Calculations on the V_O^0 defect (site 3 of 4) in NbTi3O8 in P2/m, #10 (24-atom cell) with DFT-PBE yield a mean outward relaxation of the nearest neighbours around the defect of 0.219 Å and a largest displacement of a host atom of 0.255 Å.
With DFT-PBEsol, we obtain for the V_C^0 defect (next to 4 Nb and 2 Ta) in ordered Ta0.5Nb0.5C in Pmma, #51 (32-atom cell) a mean outward relaxation of the nearest neighbours around the defect of 0.070 Å and a largest displacement of a host atom of 0.110 Å.
With DFT-PBEsol, we obtain for the V_Te^0 defect (site 1 of 5) in ordered BiSbS0.5Te2.5 in P1, #1 (30-atom cell) a mean outward relaxation of the nearest neighbours around the defect of -0.111 Å and a largest displacement of a host atom of 0.407 Å.
With DFT-PBEsol, we obtain for a neutral Pd vacancy in Heusler LiPd2Ge in Fm-3m (32-atom cell) a mean outward relaxation of the nearest neighbours around the defect of -0.150 Å and a largest displacement of a host atom of 0.313 Å.
Calculations on the Ag_As^0 defect (next to 6 Ag and 3 Na) in Na3Sc3Ag6As4P2 in P321, #150 (36-atom cell) with DFT-PBE yield a mean outward relaxation of the nearest neighbours around the defect of 0.049 Å and a largest displacement of a host atom of 0.083 Å.
With DFT-r2SCAN, we obtain for the V_Si^0 defect (site 2 of 2) in ordered Pt2Ge0.25Si0.75 in C2/m, #12 (24-atom cell) a mean outward relaxation of the nearest neighbours around the defect of -0.032 Å and a largest displacement of a host atom of 0.040 Å.
With DFT-PBEsol, we obtain for the V_Al^0 defect (next to 11 Al, 2 Cu and 2 Pt) in PtCu3Al8 in C222, #21 (36-atom cell) a mean outward relaxation of the nearest neighbours around the defect of -0.021 Å and a largest displacement of a host atom of 0.115 Å.
Calculations on the V_As^0 defect in In2GaAs2Sb in P-3m1, #164 (under -0.8% of biaxial strain in the (0001) plane (on the ordered crystal's own axes), 24-atom cell) with DFT-PBE yield a mean outward relaxation of the nearest neighbours around the defect of -0.094 Å and a largest displacement of a host atom of 1.268 Å.
Calculations on a neutral Al vacancy (site 4 of 5) in NbWAl10 in P312 (36-atom cell) with DFT-PBE yield a mean outward relaxation of the nearest neighbours around the defect of -0.021 Å and a largest displacement of a host atom of 0.137 Å.
Calculations on the V_Mo^0 defect (site 2 of 2) in ordered W0.25Mo0.75C in Pmm2, #25 (32-atom cell) with DFT-PBE yield a mean outward relaxation of the nearest neighbours around the defect of 0.107 Å and a largest displacement of a host atom of 0.116 Å.
Calculations on the V_N^0 defect in LiRuN in P6_3mc, #186 (under +1.6% of biaxial strain in the (0001) plane (on the ordered crystal's own axes), 24-atom cell) with DFT-PBEsol yield a mean outward relaxation of the nearest neighbours around the defect of -0.062 Å and a largest displacement of a host atom of 0.222 Å.
Calculations on the Lu_La^0 defect (site 1 of 2) in La2YLuO6 in P3m1, #156 (30-atom cell) with DFT-PBEsol yield a mean outward relaxation of the nearest neighbours around the defect of -0.151 Å and a largest displacement of a host atom of 0.288 Å.
With PBE+D3(BJ), we obtain for the S_Se^0 defect in HfSSe in P3m1, #156 (under +1% of biaxial strain in the (0001) plane, 27-atom cell) a mean outward relaxation of the nearest neighbours around the defect of -0.022 Å and a largest displacement of a host atom of 0.023 Å.
With DFT-PBEsol, we obtain for the V_Au^0 defect in Pt7Au in Fm-3m, #225 (32-atom cell) a mean outward relaxation of the nearest neighbours around the defect of -0.080 Å and a largest displacement of a host atom of 0.080 Å.
With DFT-r2SCAN, we obtain for the V_Th^0 defect in ThIrGa in P31m, #157 (27-atom cell) a mean outward relaxation of the nearest neighbours around the defect of -0.022 Å and a largest displacement of a host atom of 0.146 Å.
Calculations on the V_In^0 defect in ordered ScIn0.5Ga0.5O3 in R3, #146 (40-atom cell) with DFT-PBEsol yield a mean outward relaxation of the nearest neighbours around the defect of 0.187 Å and a largest displacement of a host atom of 0.241 Å.
With DFT-PBEsol, we obtain for the P_Ga^0 defect in gallium phosphide (32-atom cell) a mean outward relaxation of the nearest neighbours around the defect of 0.045 Å and a largest displacement of a host atom of 0.045 Å.
With DFT-r2SCAN, we obtain for the V_P^0 defect in ordered AlP0.5As0.5 in R3m, #160 (28-atom cell) a mean outward relaxation of the nearest neighbours around the defect of -0.154 Å and a largest displacement of a host atom of 0.514 Å.
With DFT-PBE, we obtain for a neutral Si vacancy (site 2 of 2) in HfZrSi2O8 in I-4 (60-atom cell) a mean outward relaxation of the nearest neighbours around the defect of 0.189 Å and a largest displacement of a host atom of 0.200 Å.
Calculations on the Si_Ni^0 defect in MnP-type nickel monosilicide (32-atom cell) with DFT-PBE yield a mean outward relaxation of the nearest neighbours around the defect of 0.046 Å and a largest displacement of a host atom of 0.151 Å.
Calculations on the V_Ca^0 defect (next to 4 Ca and 12 Mg) in ordered Sr0.25Ca0.75Mg2 in P3m1, #156 (36-atom cell) with DFT-PBEsol yield a mean outward relaxation of the nearest neighbours around the defect of 0.013 Å and a largest displacement of a host atom of 0.124 Å.
With DFT-r2SCAN, we obtain for a neutral Ga-on-In antisite in InGaAl2N4 in P-42m (32-atom cell) a mean outward relaxation of the nearest neighbours around the defect of -0.147 Å and a largest displacement of a host atom of 0.147 Å.
With DFT-PBEsol, we obtain for the Sc_Bi^0 defect in Sc3BiO6 in R3, #146 (40-atom cell) a mean outward relaxation of the nearest neighbours around the defect of -0.173 Å and a largest displacement of a host atom of 0.283 Å.
With PBE+D3(BJ), we obtain for the V_S^0 defect (site 1 of 4) in ordered Ta0.25Nb0.75S2 in P2/m, #10 (24-atom cell) a mean outward relaxation of the nearest neighbours around the defect of 0.275 Å and a largest displacement of a host atom of 0.308 Å.
Calculations on the V_W^0 defect in TaWS4 in P-6m2, #187 (24-atom cell) with PBE+D3(BJ) yield a mean outward relaxation of the nearest neighbours around the defect of 0.036 Å and a largest displacement of a host atom of 0.084 Å.
Calculations on a neutral Fe vacancy in FeVTe4 in P-6m2 (24-atom cell) with rev-vdW-DF2 yield a mean outward relaxation of the nearest neighbours around the defect of -0.004 Å and a largest displacement of a host atom of 0.246 Å.
Calculations on the V_Sn^0 defect in PbSnS2 in R-3m, #166 (28-atom cell) with DFT-PBE yield a mean outward relaxation of the nearest neighbours around the defect of 0.162 Å and a largest displacement of a host atom of 0.202 Å.
With DFT-PBE, we obtain for the V_Ga^0 defect (site 4 of 5) in Ga5AlN6 in Cm, #8 (36-atom cell) a mean outward relaxation of the nearest neighbours around the defect of 0.197 Å and a largest displacement of a host atom of 0.219 Å.
Calculations on the Os_Nb^0 defect in Cr3Si-type Nb3Os (32-atom cell) with DFT-PBE yield a mean outward relaxation of the nearest neighbours around the defect of -0.019 Å and a largest displacement of a host atom of 0.038 Å.
Calculations on the v_O^0 defect (next to 2 Ti and 1 V) in TiVO4 in Cmmm, #65 (24-atom cell) with DFT-PBEsol yield a mean outward relaxation of the nearest neighbours around the defect of 0.274 Å and a largest displacement of a host atom of 0.301 Å.
Calculations on the V_Li^0 defect in Heusler LiAg2In (32-atom cell) with DFT-r2SCAN yield a mean outward relaxation of the nearest neighbours around the defect of -0.045 Å and a largest displacement of a host atom of 0.045 Å.
With DFT-PBEsol, we obtain for the Sb_Al^0 defect in ordered Al0.75Ga0.25Sb in P-43m, #215 (32-atom cell) a mean outward relaxation of the nearest neighbours around the defect of 0.259 Å and a largest displacement of a host atom of 0.259 Å.